Computed values

- PdNi2 (space group Immm), Pt replacing Ni, doped with 25% platinum: WC density of electronic states g(E) within roughly 0.4 eV on either side of the Fermi level 1.474 states/eV per atom, spin polarisation of the electronic states near the Fermi level -50.77 %, total spin moment per cell 3.133 μB, maximum site-projected spin moment 0.814 μB
- MgZrRhAl (space group F-43m), Cd replacing Al, on 1 of 8 sublattice sites: SevenNet-0 (machine-learned potential) substitution energy 0.8 eV
- ordered Hg0.5Zn0.5Se0.75Te0.25 (space group R3m), neutral Zn-site vacancy (site 1 of 2), 32-atom supercell, elemental reference states: vdW-DF2 (remark: doubtful: it includes the strain energy of another functional's geometry) defect formation enthalpy ΔH_f 1.5 eV
- Ti2CoAl2 (space group I4mm): hybrid DFT (HSE06) density of electronic states g(E) within roughly 0.4 eV on either side of the Fermi level 0.477 states/eV per atom
- Ti3Co2Cu (space group P-3m1), (10-10) facet, 14.5 Å slab: DFT-PBEsol surface energy γ 2.3 J m-2
- KOsF6 (space group R-3), (11-20) facet, 11.3 Å slab: DFT-PBEsol surface energy γ 0.1 J m-2
- ordered Sn0.125Ge0.125Si0.75 (space group Pmm2), C replacing Ge, on 1 of 4 sublattice sites: hybrid DFT (HSE06) calculated largest eigenvalue gap in the neighborhood of the Fermi level 0.571 eV, calculated energy of the lowest unoccupied state relative to the highest occupied state 0.571 eV
- Y5IrZn4 (space group P4/mmm), (110) facet, 4.9 Å slab: DFT-PBEsol density of electronic states g(E) within roughly 0.2 eV on either side of the Fermi level 1.031 states/eV per atom
- Be2HgZn3S6 (space group C2): DFT (LDA) calculated lowest direct band-gap energy E_dir 1.864 eV
- ScNb2Si2 (space group P4/mbm), neutral Nb vacancy, 30-atom cell: HSE12+SOC density of electronic states g(E) within roughly 0.4 eV on either side of the Fermi level 0.363 states/eV per atom
- MgTi2C (space group R-3m), (11-20) surface, 9.2 Å film: AM05 workfunction 2.7 eV
- ScRuPb2O6 (space group P21/c), neutral antisite Sc on the Pb sublattice, supercell size: 40 atoms: hybrid DFT (HSE06) (remark: not the ground state) total spin moment per cell 11 μB, maximum site-projected spin moment 1.700 μB
- Ni5Co3Cu3 (space group Cm): AM05 (remark: doubtful: it includes the strain energy of another functional's geometry) ΔH_f 0.1 eV atom⁻¹
- LiSnS2 (space group R-3m), (10-10) facet, 5.4 Å slab: DFT (r2SCAN) density of electronic states g(E) within roughly 0.2 eV on either side of the Fermi level 0.108 states/eV per atom
- HfPd6Zn5 (space group Cmmm), (010) facet, 6.0 Å slab: HSE12 workfunction 4.4 eV
- TaW3 (space group Immm): DFT-PBEsol density of electronic states g(E) within roughly 0.2 eV on either side of the Fermi level 0.372 states/eV per atom, mean Fermi speed 7.893 10⁵ m/s
- MnIn2GeO6 (space group R3), neutral In vacancy (site 2 of 2), 40-atom cell: hybrid DFT (HSE06) calculated largest eigenvalue gap in the neighborhood of the Fermi level 2.286 eV, calculated energy of the lowest unoccupied state relative to the highest occupied state 2.286 eV, total spin moment per cell 17 μB, maximum site-projected spin moment 4.372 μB
- La2H5 (space group I41/amd), (110) facet, 9.7 Å slab: DFT-PBEsol geometric slab thickness excluding atomic radii 7.977 Å, min. internuclear distance 2.234 Å
- Zr5TaGe4 (space group P4/m), In replacing Ge, on 1 of 12 sublattice sites: optB88-vdW (remark: doubtful: it includes the strain energy of another functional's geometry) substitution energy 1.7 eV
- Rb2K2BeAs2, slab cut parallel to the (11-20) plane, film thickness ~8 Å, plane indexed on the ordered lattice: hybrid DFT (HSE06) calculated lowest direct band-gap energy E_dir 0.742 eV
- ordered Hf0.5Ti0.5TaGe (space group I4mm), (100) facet, 3.8 Å slab: mBEEF density of electronic states g(E) within roughly 0.2 eV on either side of the Fermi level 1.257 states/eV per atom
- Y3Cu2Au (space group P4/mmm): r2SCAN+SOC mean atomic volume 22 Å3/atom
- SrMg2Y (space group P4/mmm): MACE-MPA-0 (machine-learned potential) ΔH_f -0.1 eV atom⁻¹
- La3NiSn (space group P63/mmc): DFT (r2SCAN) calculated band gap 0.0 eV
- Sr2Sb2O7 (space group Cmc21): DFT-PBEsol ΔH_f -2.1 eV atom⁻¹
- spinel Ni2GeO4: BEEF-vdW maximum site-projected spin moment 1.573 μB; vs lab value: ordered moment = 2.2 μB (cubic, for Ni, 4.2 K)
- WMo2Al8 (space group C2/m), Hg substituting for Al (next to 8 Al, 3 Mo and 1 W), 1 in 24: HSE12s density of electronic states g(E) within roughly 0.4 eV on either side of the Fermi level 0.195 states/eV per atom
- Ba3Au4 (space group Immm), (100) surface, 10.9 Å film: DFT-PBEsol density of electronic states g(E) within roughly 0.2 eV on either side of the Fermi level 0.618 states/eV per atom
- SnGe4Si (space group Cm): r2SCAN+D3(BJ) (remark: doubtful) m_e* 0.13 m₀
- MgCu2GeTe4 (space group I-42m), Pd replacing Cu, on 1 of 8 sublattice sites: hybrid DFT (HSE06) calculated largest eigenvalue gap in the neighborhood of the Fermi level 0.555 eV, calculated energy of the lowest unoccupied state relative to the highest occupied state 0.000 eV
- Mn8N, slab cut parallel to the (111) plane, thickness ~8 Å, Fe replacing the outermost Mn atoms: hybrid DFT (HSE06) net magnetization 2.7 Bohr magnetons per atom
- Ba2SO (space group P-4m2): BEEF-vdW G_H 4.88 GPa, E_Hill 13.97 GPa, mixing enthalpy with respect to F-43m BaO and F-43m BaS 49.05 meV atom⁻¹, VRH Poisson's ratio 0.432, v_L (polycrystal) 3.233 km s⁻¹, shear sound speed (polycrystalline) 1.117 km s⁻¹